| Compound | Case | Theory | Remark | Classical capture barrier from the configuration-coordinate curves (hole capture at charge +2) [eV] |
|---|---|---|---|---|
| baddeleyite-type hafnium(IV) oxide | B at an interstitial site, M_tot = 0 μ_B at q = +3, M_tot = 1 μ_B at q = +2, metastable state at q = +2 | r²SCAN | one charge is never the lowest (negative U); the host also self-traps holes; such barriers missed their lab check, and real ones can be far lower | 2.04 |